First-principles data

| Formula | Symmetry | Theory | Result |
|---|---|---|---|
| AgRhS2 | P3m1 | r2SCAN with spin–orbit coupling | spin splitting ΔE_VB 75 meV; conduction band spin-splitting energy 55 meV |
| C10H20O4 | P-1, no. 2 | r2SCAN with spin–orbit coupling | spin splitting ΔE_VB 0.00 meV; valence-band spin-splitting coefficient α 0.00 eV Å; conduction band spin-splitting energy 0.00 meV; k-linear conduction-band spin-splitting coefficient 0.00 eV Å |
| BaCaMgTe3 | Cmcm, no. 63 | r2SCAN with spin–orbit coupling | spin splitting ΔE_VB 0.00 meV; valence-band spin-splitting coefficient α 0.00 eV Å; conduction band spin-splitting energy 0.00 meV; k-linear conduction-band spin-splitting coefficient 0.00 eV Å |
| GaHTe | Cm, no. 8 | r2SCAN with spin–orbit coupling | spin splitting ΔE_VB 0.00 meV; valence-band spin-splitting coefficient α 0.06 eV Å; conduction band spin-splitting energy 2 meV |
| C16H12Cu2HgI4N2S | C2/c, no. 15 | r2SCAN with spin–orbit coupling | spin splitting ΔE_VB 0.00 meV; valence-band spin-splitting coefficient α 0.00 eV Å; conduction band spin-splitting energy 0.00 meV; k-linear conduction-band spin-splitting coefficient 0.00 eV Å |
| MgSO4·4H2O | P21/c | r2SCAN with spin–orbit coupling | spin splitting ΔE_VB 0.00 meV; valence-band spin-splitting coefficient α 0.00 eV Å; conduction band spin-splitting energy 0.00 meV; k-linear conduction-band spin-splitting coefficient 0.00 eV Å |
| C8H6Cl2LiN2O5 | P-1, no. 2 | r2SCAN with spin–orbit coupling | spin splitting ΔE_VB 0.00 meV; valence-band spin-splitting coefficient α 0.00 eV Å; conduction band spin-splitting energy 0.00 meV; k-linear conduction-band spin-splitting coefficient 0.00 eV Å |
| SrAgBiF6 | P42nm, no. 102 | r2SCAN with spin–orbit coupling | spin splitting ΔE_VB 19 meV; conduction band spin-splitting energy 41 meV; k-linear conduction-band spin-splitting coefficient 0.39 eV Å |
| NaCdScF6 | P42nm, no. 102 | r2SCAN with spin–orbit coupling | spin splitting ΔE_VB 0.00 meV; conduction band spin-splitting energy 0.00 meV |
| Cs3TlTe2O8 | P-3m1 | r2SCAN with spin–orbit coupling | spin splitting ΔE_VB 0.00 meV; valence-band spin-splitting coefficient α 0.00 eV Å; conduction band spin-splitting energy 0.00 meV; k-linear conduction-band spin-splitting coefficient 0.00 eV Å |
| Rb2ThS3 | C2/m, no. 12 | r2SCAN with spin–orbit coupling | spin splitting ΔE_VB 0.00 meV; valence-band spin-splitting coefficient α 0.00 eV Å; conduction band spin-splitting energy 0.00 meV; k-linear conduction-band spin-splitting coefficient 0.00 eV Å |
| CuRhSnS4 | Imma, no. 74 | r2SCAN with spin–orbit coupling | spin splitting ΔE_VB 0.00 meV; valence-band spin-splitting coefficient α 0.00 eV Å; conduction band spin-splitting energy 0.00 meV; k-linear conduction-band spin-splitting coefficient 0.00 eV Å |